Crystal	Symmetry	Case	Functional	Remark	Result
Al<sub>9</sub>Cu<sub>6</sub>MgTb<sub>2</sub>	#191	-	r²SCAN	-	electrical resistivity of a square nanowire 8 nm wide at 300 K (r2SCAN) 23.8 micro-ohm cm
GaMgN<sub>3</sub>Ti	#9	-	r²SCAN	-	cell volume per atom 12 Å³ per atom
As<sub>2</sub>AuCuTe<sub>2</sub>	#9	-	r2SCAN+rVV10	-	density ρ 7.69 g/cm³; decomposition energy (negative if stable) 34 meV per atom; atomization energy per atom 3.18 eV per atom
AsGeNb<sub>2</sub>Si<sub>2</sub>	#99	-	r²SCAN	-	density ρ 6.67 g/cm³; decomposition energy (negative if stable) 10 meV per atom; atomization energy per atom 5.34 eV per atom; N(E<sub>F</sub>) 0.27 per eV per atom
H<sub>4</sub>Mg<sub>3</sub>O	#156	-	r2SCAN+rVV10	-	theoretical band gap 4.7 eV
BBeTa (11-21) surface	#187	-	r²SCAN	-	electron work function 4.4 eV
BeB2S4	Pc	-	r2SCAN, of the electrons alone, at long wavelengths	-	Δn 0.037; RI 2.454
CHf<sub>4</sub>N<sub>3</sub>	#166	-	r²SCAN	-	cell volume per atom 12 Å³ per atom
Ag3Au3Ge4Si6P12	R3m	(10-11) surface	r²SCAN	may be polar	surface energy 1.0 J m-2
BeGeN<sub>2</sub>	#115	carriers: electrons	PBEsol, with HSE06's band energies	-	mobility of electrons along the most favourable axis, calculated with full matrix elements 810 cm²/(V s); ab-plane electron mobility μ<sub>e</sub> for tetragonal, trigonal or hexagonal symmetry 810 cm²/(V s); μ<sub>e</sub> ∥ c in a uniaxial crystal 450 cm²/(V s); n-type weighted mobility μ<sub>n</sub>(m<sub>d</sub>*/m<sub>0</sub>)^(3/2) 190 cm²/(V s); electron transport lifetime τ<sub>tr</sub> 150 fs; thermopower magnitude at an electron density of 10¹⁸ cm⁻³ from the same model 330 uV/K
Sn2Sb2Te2S3	P-3m1	-	HSE06+D3	-	ΔE<sub>f</sub> -0.3 eV per atom
HfGeO4	Cmmm	temperature: 300, grain: 20	Boltzmann equation in PET-MAD, on a structure that the potential relaxed and DFT didn't	-	average phonon thermal conductivity at 300 K from Boltzmann transport with an ML potential 22.26 W m-1 K-1; lattice thermal conductivity (LTC) along the highest-LTC direction, MLFF-based BTE, 300 K 26.25 W m-1 K-1; Boltzmann-transport lattice thermal conductivity κ<sub>l</sub> along the poorest-conducting direction at 300 K from a machine-learned force field 17.18 W m-1 K-1; κ<sub>L</sub> anisotropy (max/min) at 300 K from the phonon BTE with an ML potential 1.53; average isotopically pure lattice thermal conductivity at 300 K (BTE, machine-learning potential) 22.55 W m-1 K-1; average phonon linewidth-to-frequency ratio at 300 K from the Boltzmann transport equation with a machine-learned interatomic potential 1.69 %